First-principles data

CuCo8 (space group I4/mmm), (001) face, 7.0 Å thick film by r²SCAN → work function 4.5 eV
CuKSe (space group P63/mmc), (11-20) face, 4.1 Å thick film by r²SCAN → γ_surf 0.4 J/m²
InIrGd (space group P31m) by HSE12s → average DOS within approximately ±0.4 eV of the Fermi level 0.527 states/eV per atom, near-EF spin polarization 11.30 %, highest spin moment of any atom 7.153 μ_B
Ag2SrTe2 (space group P-3m1) by SevenNet-l3i5 (machine-learned potential) → cell volume per atom 30 A^3/atom
Ir2VTe3Se3 (space group Cm) by PBEsol → average DOS within approximately ±0.4 eV of the Fermi level 0.520 states/eV per atom, near-EF spin polarization 26.42 %, highest spin moment of any atom 1.120 μ_B, E_mix (ref. VIr2Te6 and VIr2Se6, both C2/m) 18.23 meV per atom
ordered ZnSe0.75Te0.25 (space group Pmm2), Cl atom occupying a Te lattice site, 1 out of 4 by r2SCAN+D3(BJ) → a-axis length 4.169 Å, unit-cell parameter b 8.463 Å, cell parameter along the c axis 5.271 Å, average distance from the impurity site to the 4 nearest atoms 2.575 Å, relative change in mean atomic volume -1.474 %
hexagonal perovskite Nb4Ba5O15, Mn atom occupying a Nb lattice site (3-fold site), 1 out of 4 by LDA → total magnetic moment per cell 2 μ_B, highest spin moment of any atom 1.446 μ_B
SrZn3Ga9 (space group P-1), neutral Ga vacancy (next to 8 Ga, 2 Sr and 2 Zn), 26-atom cell, from the pure elements by WC (remark: doubtful: it includes the strain energy of another functional's geometry) → formation energy 0.3 eV
InBPSb (space group P3m1) by HSE03 → calculated E_gap 0.7 eV
CuCeOTe (space group P4/nmm), (100) face, 6.0 Å thick film by PBEsol+SOC → average DOS within approximately ±0.2 eV of the Fermi level 1.845 states/eV per atom, highest spin moment of any atom 0.855 μ_B, maximum on-site orbital magnetic moment (absolute value) 1.122 μ_B
UPt4B (space group P6/mmm), Cu substituting for Pt (next to 2 B), 12.5% Cu by MGGAC → average DOS within approximately ±0.4 eV of the Fermi level 0.538 states/eV per atom, near-EF spin polarization 40.18 %, total magnetic moment per cell 5.905 μ_B, highest spin moment of any atom 2.746 μ_B
VZr2Hf2N5 (space group C2/m), (100) face, 13.7 Å thick film by HSE06 (remark: doubtful) → work function 4.0 eV
In2S5 (space group C2/m) by rev-vdW-DF2 → cell volume per atom 24 A^3/atom
PbSnNb (space group Cc) by PBEsol → cell volume per atom 23 A^3/atom
SnHgCu2Te4 (space group I-42m), I atom occupying a Te lattice site, 1 out of 16 by optB88-vdW (remark: doubtful: it includes the strain energy of another functional's geometry) → substitution energy E_sub -0.3 eV
V2CS2 (space group P-3m1), neutral S antisite on the C site, 35-atom host supercell by r2SCAN+D3(BJ) → average nearest-neighbor outward relaxation at the defect site 0.206 Å, maximum displacement of a host atom from its unrelaxed position 0.212 Å
PdSr2Ba (space group Cmcm), (001) face, 15.5 Å thick film by HSE06 (remark: doubtful: it includes the strain energy of another functional's geometry) → γ_surf 0.3 J/m²
AlKSe2 (space group C2/c) by PET-OMat-S+D3(BJ) (machine-learned potential) → cell volume per atom 29 A^3/atom
Y2Rh3GaGe4 (space group P-4m2), neutral Rh vacancy (4-fold site), 30-atom cell, from the pure elements by PBEsol → formation energy 1.5 eV
PdBa2PH (space group P21/m), (010) face, 6.6 Å thick film by r²SCAN → electron affinity 1.6 eV
CoMn2Ge (space group F-43m) by PBEsol+DMFT → largest long-lived d-shell local moment in the paramagnetic state 3.331 μ_B, maximum short-time (τ = 0) d-shell moment 3.532 μ_B
Mn3B2O6 (space group Pnnm), As substituting for O (site 2 of 2), 1 in 24 by HSE06 (remark: not the ground state) → a-axis length 4.691 Å, unit-cell parameter b 5.746 Å, cell parameter along the c axis 8.879 Å, average distance from the dopant site to its nearest neighbor 1.996 Å, relative change in mean atomic volume 3.645 %
monoclinic tungstic oxide (space group P21/c), Lu atom occupying a W lattice site (site 2 of 2), 1 out of 8 by TPSS (remark: doubtful: the moment doesn't fit the electron count, so bands are partly filled on this k-mesh) → total magnetic moment per cell 2.007 μ_B, highest spin moment of any atom 0.401 μ_B
NaK2SbCl6 (space group R3), Ra atom occupying a K lattice site (site 2 of 2), 1 out of 8 by r²SCAN → substitution energy E_sub -0.5 eV